Within r2SCAN+SOC, TiTa₂Si₂C₅ (space group P3m1) is found to have an average volume per atom of 12.4 Å^3/atom.